Simulation summary

* AgNi₂W (P4/mmm, No. 123): r²SCAN+rVV10 density of states within about 0.2 eV of the Fermi level 0.548 states/eV per atom, mean Fermi velocity 4.593 10⁵ m/s, Drude plasma energy (mean over directions) 5.651 eV, Drude plasma energy (in the basal plane) 5.839 eV, Drude plasma energy (along c) 5.254 eV, resistivity times mean free path, ρλ (mean over directions) 8.877 10⁻¹⁶ Ω m²